Computed values

[PBEsol] In2S2Se (I4_1md): mean atomic volume = 30.4 Å^3/atom
[rMS-RPBEl] CoSi2WZr (I-4m2) (remark: doubtful: it includes the strain energy of another functional's geometry): E_form = -0.34 eV atom⁻¹